ordered In0.25Ga0.75As0.75Sb0.25 [Cm, no. 8]; PBEsol; average volume per atom 25 Å3/atom
PtPdS4 [P2/m, no. 10], atomically thin sheet, 1 layer; PBE+D3(BJ); E_vac − E_VBM 6.3 eV
PdPb2 [I4/mcm, no. 140]; PBE; unit-cell parameter a 7.010 angstrom; unit cell dimension c 5.939 angstrom [observed: a = 6.84, c = 5.82 Å (CuAl2 type (C16))]
NaBiSeTe [R3m, no. 160], (11-20) surface plane, 6.5 Å film; LAK; calculated bandgap 0.8 eV
A15 Mo3Pt [Pm-3n]; PBEsol; unit-cell parameter a 4.958 angstrom [observed: a = 4.987 Å]
SrCa6Pb [P4/mmm], neutral Pb interstitial, 32-atom cell; PBEsol; electronic density of states near the Fermi level (within about 0.4 eV) 0.865 states/eV per atom
ordered W0.75Mo0.25STe [Pm, no. 6]; PBE (remark: doubtful); electronic density of states near the Fermi level (within about 0.4 eV) 0.282 states/eV per atom
ordered Sn0.5Si0.5SSe, atomically thin sheet; LDA (remark: doubtful); CBM depth below vacuum 6.0 eV
monoclinic ZnWO4, neutral F interstitial defect (F_{i}), 24-atom cell; PBEsol; total spin moment per cell 1 μ_B; largest on-site spin moment 0.561 μ_B
CuAu-ordered Ga0.5Al0.5N, neutral Li interstitial defect (Li_{i}), 32-atom cell; PBEsol; largest displacement magnitude among host-lattice atoms 0.106 angstrom
ordered HfSe1.5S0.5 [P-3m1, no. 164]; LAK (remark: doubtful: it includes the strain energy of another functional's geometry); formation enthalpy -1.5 eV atom⁻¹
SnSiO4 [Cmmm], (010) surface, 9.7 Å film; PBEsol; CBM depth below vacuum 5.7 eV
CdHg5S6 [Pm, no. 6]; SevenNet-0+D3(BJ) (machine-learned potential); average volume per atom 26 Å3/atom
ordered Sn0.5Ge0.5Se0.75S0.25, atomically thin sheet; r²SCAN+rVV10 (remark: doubtful: it includes the strain energy of another functional's geometry); enthalpy of mixing from the two-dimensional end members SnGeSe2 and SnGeS2 of the same structure type -3.931 meV/atom
ordered Hf0.25Zr0.5Ti0.25Se2 [P2/m, no. 10], atomically thin sheet, 1 layer; LDA; CBM depth below vacuum 5.5 eV
TiSn3S4TeSe3 [R3m, no. 160]; LDA; formation enthalpy -0.5 eV atom⁻¹
TiAgZn3P4 [P-43m]; r²SCAN; unit-cell parameter a 5.625 angstrom
LiSbSe2 [P21/m], (010) surface, 8.6 Å film; revPBE+D3(BJ); E_vac − E_VBM 5.0 eV
LaRe2SiC [Cmcm, no. 63]; PW91; electronic density of states near the Fermi level (within about 0.4 eV) 0.544 states/eV per atom
Cd2PI [R3m, no. 160], (11-20) surface plane, 6.5 Å film; r²SCAN; CBM depth below vacuum 3.6 eV
ordered Ga0.6Al0.4As0.4Sb0.6 [Cm, no. 8], neutral missing Ga atom (v_{Ga}) (next to 1 As and 3 Sb), 30-atom cell; LAK; calculated energy of the lowest unoccupied state relative to the highest occupied state 0.000 eV
SnAl2 [P6222, no. 180]; PET-OMAD-S (machine-learned potential); formation enthalpy 0.2 eV atom⁻¹
HfTa3C4 [Pm-3m, no. 221]; PBEsol (remark: doubtful); electronic density of states near the Fermi level (within about 0.4 eV) 0.316 states/eV per atom
In4TeSeS2 [Cm]; LDA (remark: doubtful: the gap is so narrow that the bands may be inverted); average electron effective mass 0.07 mₑ